Computed values

With r2SCAN+rVV10 on rev-vdW-DF2 geometries, we obtain for an ordered monolayer of the thiol C11H22S (R-SH → RS* + H*, R = undec-10-enyl, H* on a surface anion) on rutile TiO₂, clean (110) surface (packing density 2.61 molecules/nm², 1 per supercell) (remark: not checked against measurements; sensitive to the slab's thickness; protons moved, so the layer isn't quite the equation's product) a reaction energy per molecule (from the uncoated surface and the gas, negative if favourable) of -1.85 eV.